[r2SCAN+rVV10] w-ZnO:Cd with Cd at 33.3% of cation sites, no applied stress, one SQS realization with cell contents Zn32Cd16O48: ECN of Zn = 4.0, mean bond length around Zn = 1.975 Å, ECN of Cd = 4.0, mean bond length around Cd = 2.177 Å, ECN of O = 3.8, mean bond length around O = 2.019 Å